| Crystal | Symmetry | Functional | Bulk modulus [GPa] |
|---|---|---|---|
| TiSiO4 | F-43m | SevenNet-l3i5+D3(BJ) (machine-learned potential) | 107 |
| PbSi5C5Sn | Cm | MACE-MPA-0 (machine-learned potential) | 83 |
| trigonal In₃P₂Sb | P3m1 | PBE | 49 |
| monoclinic ordered Si₀.₅Ge₀.₅ | Cm | Tersoff (force field) | 86 |